Computed values

We ran PBEsol ΔSCF on r2SCAN+rVV10 geometries on a C atom (in C6H16NSi; bonded to 3 H and C; C-C 1.54 Å; one of 3 alike) of reacted SiH3(NiPr2) (split into C6H16NSi (on Al and N) and H (on Al)) on clean AlN(10-10) slab (surface coverage 1.08 nm⁻²) (remark: its lab check passed, but had no case like this; other products may be lower) and found that its BE(C 1s) relative to E_vac of the surface prior to adsorption (single-line experimental calibration) is 290.31 eV.
We ran PBEsol ΔSCF on r2SCAN+rVV10 geometries on a C atom (bonded to 3 H and N; C-N 1.48 Å) of intact adsorbed Hf(NEtMe)4 on (101) face of alpha-cristobalite (SiO₂) bearing 4.9 fluorine atoms per square nanometer (surface coverage 0.61 nm⁻²) (remark: its lab check passed, but had no case like this) and found that its BE(C 1s) relative to E_vac of the surface prior to adsorption (single-line experimental calibration) is 291.50 eV.
When a C atom (bonded to 3 C and Pt) of intact adsorbed Pt(MeCp)Me3 on hydroxylated monoclinic ZrO₂ (-111) facet with 4.5 μ-OH groups per nm² (surface coverage 0.75 nm⁻²) is calculated with HSE06 ΔSCF on r2SCAN+rVV10 geometries (remark: its lab check passed, but had no case like this), the BE(C 1s) relative to E_vac of the surface prior to adsorption (single-line experimental calibration) is 289.87 eV.
When a C atom (in CH3; bonded to 3 H, and to Si of the surface) of reacted AlMe2Cl (split into CH3AlCl (on Si) and CH3 (on Si)) on bare Si(111), with adatoms and rest atoms (2×2) (surface coverage 0.65 nm⁻²) is calculated with HSE06 ΔSCF on r2SCAN+rVV10 geometries (remark: its lab check passed, but had no case like this; the real surface's full reconstruction is left out; other products may be lower), the BE(C 1s) relative to E_vac of the surface prior to adsorption (single-line experimental calibration) is 288.94 eV.
When a C atom (in a molecule with no bond to the surface; bonded to 3 H and N; one of 8 alike) of intact adsorbed Ti(NMe2)4 on β-Si₃N₄(0001) surface with 6.0 NH₂ and 6.0 NH groups per nm² (surface coverage 0.67 nm⁻²) is calculated with HSE06 ΔSCF on r2SCAN+rVV10 geometries (remark: its lab check passed, but had no case like this), the BE(C 1s) relative to E_vac of the surface prior to adsorption (single-line experimental calibration) is 289.94 eV.
We ran r2SCAN ΔSCF on r2SCAN+rVV10 geometries on a C atom (bonded to O, and to O and Zn of the surface) of intact adsorbed CO on hydroxyl-covered wurtzite-type ZnO(0001) bearing 5.6 bridge-bonded OH groups per square nanometer (surface coverage 0.92 nm⁻²) (remark: the slab has an unscreened polarization field; the slab's own field lowers the top's lines by roughly 0.2 eV against the substrate's; a bond of the surface opens) and found that its BE(C 1s) relative to E_vac of the surface prior to adsorption (single-line experimental calibration) is 289.99 eV.
We ran r2SCAN ΔSCF on r2SCAN+rVV10 geometries on a C atom (in C3H8AlO2; bonded to 3 H and C; one of 2 alike) of the adsorbed product of the step O-AlMe(OiPr)* + H2O → O-Al(OH)(OiPr)* + CH4 (earlier: AlMe2(OiPr) monomer binds at O-H and loses Me as CH4) on hydroxylated monoclinic HfO2(-111), with 2.3 terminal OH and 2.3 bridging OH per nm² (coverage 0.76 per nm²) (remark: its lab check passed, but had no case like this; the product may have lower forms) and found that its BE(C 1s) relative to E_vac of the surface prior to adsorption (single-line experimental calibration) is 289.78 eV.
When a C atom (in a molecule with no bond to the surface; bonded to 2 H, N and C) of intact adsorbed BuNH2 on hydroxylated α-Al₂O₃(0001) (15.3 bridging OH/nm²) (surface coverage 0.73 nm⁻²) is calculated with HSE06 ΔSCF on r2SCAN+rVV10 geometries, the BE(C 1s) relative to E_vac of the surface prior to adsorption (single-line experimental calibration) is 290.40 eV.